According to r²SCAN, rhombohedral Ti2ZnN (R-3m) has a reflectance (450 nm) of 47 %, a reflectance (550 nm) of 54 %, a reflectance (633 nm) of 57 % and a reflectance (650 nm) of 57 %.

At the r²SCAN level, γ-ZrH shows a reflectance (450 nm) of 47 %, a reflectance (550 nm) of 46 %, a reflectance (633 nm) of 49 % and a reflectance (650 nm) of 50 %.